Calculated properties

H in an interstitial position complexed with B substituting for Si in alpha-quartz O2Si (charge +1, spin 1/2, about C1 symmetry, nucleus: O with 2 Si at 1.60 to 1.64 Å, 2.63 Å from the atom with the most spin) was studied in HSE06 (remark: HSE06, which gave the structure, may spread the hole too far), where its isotropic ¹⁷O hyperfine constant A_iso equals -9.49 MHz, its A_dip(¹⁷O) (A∥ = A_iso + 2A_dip) equals -7.13 MHz, its ¹⁷O NQCC equals -5.53 MHz, its asymmetry parameter of the electric-field-gradient (EFG) tensor equals 0.22, its atomic spin population (Voronoi partitioning) equals 0.038 electrons and its local s-channel spin population (PAW-sphere projection) equals 0.001 electrons.